gaseous RuFCl2, name: dichlorofluororuthenium by binary-encounter-Bethe (BEB) theory on G0W0 levels//ωB97X-D3(BJ) (remark: not checked against measurements) => total EI cross section (100 eV) 12.7 Å², total EI cross section (200 eV) 10.4 Å², total EI cross section (500 eV) 6.29 Å², total EI cross section (1000 eV) 3.86 Å²
gaseous CuF(hfac), name: fluoro(hexafluoroacetylacetonato)copper by binary-encounter-Bethe (BEB) theory on G0W0 levels//ωB97X-D3(BJ) (remark: not checked against measurements) => total EI cross section (100 eV) 21.1 Å², total EI cross section (200 eV) 19.7 Å², total EI cross section (500 eV) 13.3 Å², total EI cross section (1000 eV) 8.59 Å²
gaseous CrO2(OiPr)2, name: diisopropoxodioxochromium by binary-encounter-Bethe (BEB) theory on G0W0 levels//ωB97X-D3(BJ) (remark: not checked against measurements) => total EI cross section (100 eV) 26.4 Å², total EI cross section (200 eV) 21.9 Å², total EI cross section (500 eV) 13.4 Å², total EI cross section (1000 eV) 8.24 Å²
gaseous MoCl5(OSiMe3), name: pentachloro(trimethylsiloxo)molybdenum by binary-encounter-Bethe (BEB) theory on Hartree-Fock orbitals with an ωB97M-V threshold (remark: not checked against measurements) => total EI cross section (100 eV) 30.7 Å², total EI cross section (200 eV) 24.2 Å², total EI cross section (500 eV) 14.1 Å², total EI cross section (1000 eV) 8.52 Å²